Computed values

With r²SCAN, we obtain for Ta2NbPt intermetallic in P4_2/mmc an optical dielectric constant (real part, 633 nm) of 0.94 and an imaginary dielectric function ε2(633 nm) of 36.